DFT results

With CCSD(T)//ωB97X-D3(BJ), we obtain for the gas-phase dissociative electron attachment e⁻ + GeF2Br2 → GeFBr2 + F⁻ (remark: not checked against measurements) a 0 K thermochemical threshold energy of 1.85 eV. Calculations on the gas-phase EI fragmentation WO2H + e⁻ → [W(O)H]⁺ + O + 2e⁻ with PBE0-D3(BJ)//ωB97X-D3(BJ) (remark: not checked against measurements) yield a 0 K thermochemical threshold energy of 15.10 eV. With B2GP-PLYP-D3(BJ)//ωB97X-D3(BJ), we obtain for the gas-phase dissociative electron attachment e⁻ + Ru(C2H4)(CO) → Ru(C2H4)⁻ + CO (remark: not checked against measurements; a ground state's spin is unsure) a 0 K thermochemical threshold energy of 1.97 eV. With PBE0-D3(BJ)//ωB97X-D3(BJ), we obtain for the gas-phase ion-pair formation e⁻ + Ir(thd)(CO)2 → Ir(CO)2⁻ + thd⁺ (rearranged) + e⁻ (thd: 2,2,6,6-tetramethyl-3,5-heptanedionato) (remark: not checked against measurements) a 0 K thermochemical threshold energy of 8.71 eV. Calculations on the gas-phase dissociative ionization e⁻ + SiEtF2 → SiF2⁺ + C2H5 + 2 e⁻ with CCSD(T)//ωB97X-D3(BJ) (remark: not checked against measurements) yield a 0 K thermochemical threshold energy of 12.36 eV. Calculations on the gas-phase ion-pair formation e⁻ + IrCp(PF3) → IrCp⁺ + PF3⁻ + e⁻ with PBE0-D3(BJ)//ωB97X-D3(BJ) (remark: not checked against measurements; a ground state's spin is unsure) yield a 0 K thermochemical threshold energy of 9.59 eV. Calculations on dissociative electron attachment to gas-phase HfHF yielding HfF⁻ + H with ωB97M-V//ωB97X-D3(BJ) (remark: not checked against measurements; spin-contaminated) yield a 0 K thermochemical threshold energy of 2.66 eV. With ωB97M-V//ωB97X-D3(BJ), we obtain for the gas-phase ion-pair formation e⁻ + Hf(NH2)(NMe2)3 → Hf(NMe2)3⁺ + NH2⁻ + e⁻ (remark: not checked against measurements) a 0 K thermochemical threshold energy of 9.25 eV. Calculations on the gas-phase ion-pair formation e⁻ + tBu-dad → (CH3)3CNCHCNC(CH3)3⁺ + H⁻ + e⁻ (parent molecule: 1,4-di-tert-butyl-1,4-diazabutadiene) with ωB97M-V//ωB97X-D3(BJ) (remark: not checked against measurements) yield a 0 K thermochemical threshold energy of 8.81 eV. With B2GP-PLYP-D3(BJ)//ωB97X-D3(BJ), we obtain for the gas-phase dissociative ionization e⁻ + BMe(OH)2 → B(OH)2 + CH3⁺ + 2 e⁻ (remark: not checked against measurements) a 0 K thermochemical threshold energy of 14.18 eV. With B2GP-PLYP-D3(BJ)//ωB97X-D3(BJ), we obtain for the gas-phase EI fragmentation NbO2Br + e⁻ → [NbO2]⁺ + Br + 2e⁻ (remark: not checked against measurements) a 0 K thermochemical threshold energy of 11.84 eV. Calculations on dissociative electron attachment to gas-phase SF6 yielding SF5⁻ + F with B2GP-PLYP-D3(BJ)//ωB97X-D3(BJ) (remark: not checked against measurements) yield a 0 K thermochemical threshold energy of 0.20 eV. Calculations on the gas-phase EI fragmentation CoHF + e⁻ → [CoF]⁺ + H + 2e⁻ with ωB97M-V//ωB97X-D3(BJ) (remark: not checked against measurements) yield a 0 K thermochemical threshold energy of 11.59 eV. Calculations on the electron-induced dipolar dissociation of gaseous C3H8 into C2H5⁺ and CH3⁻ (parent molecule: propane) with B2GP-PLYP-D3(BJ)//ωB97X-D3(BJ) (remark: not checked against measurements) yield a 0 K thermochemical threshold energy of 11.79 eV. Calculations on the gas-phase dissociative ionization e⁻ + Si2H5(NiPr2) → SiH3SiHN(CH(CH3)2)2 + H⁺ + 2 e⁻ (parent molecule: (diisopropylamino)disilane) with ωB97M-V//ωB97X-D3(BJ) (remark: not checked against measurements) yield a 0 K thermochemical threshold energy of 17.09 eV. With CCSD(T)//ωB97X-D3(BJ), we obtain for the gas-phase dissociative electron attachment e⁻ + GaEtCl → GaCl + C2H5⁻ (remark: not checked against measurements) a 0 K thermochemical threshold energy of 0.89 eV.